DFT results

compound	symmetry	system	functional	result
BaVSe$_3$	P6$_3$/mmc, no. 194	no spin	DFT-PBEsol	density of states within about 0.2 eV of the Fermi energy 1.072 states/eV per atom; ΔE with respect to the FM-initialized state 68.99 meV per V atom
dinickel germanide (Ni$_2$Ge)	P6$_3$/mmc, no. 194	-	SevenNet-0 (machine-learned potential)	V/N 11.9 Å³ per atom
Ge4Se3Te	Pm	-	DFT (LDA)	harmonic average of the effective mass of holes over crystal directions 0.362 m_0
InGaPSb	P3m1, no. 156	at 3 GPa	DFT-PBEsol	V/N 25.6 Å³ per atom